DFT results

At the r2SCAN meta-GGA level, oxygen hopping between interstitial positions in TaN (P6̄m2) (O surrounded by 1 N and 3 Ta at the rate-determining saddle point for three-dimensional diffusion) shows a minimum O-N distance of 1.67 angstrom, a minimum O-Ta distance of 1.91 angstrom, a shortest distance from O to any N site of the undistorted host lattice of 1.06 angstrom and a jump length λ of the oxygen atom of 1.78 angstrom.